According to r²SCAN, α-quartz germanium oxide (#152) has a phonon band maximum for the 126-site supercell without the non-analytical correction (NAC) of 985 cm^-1.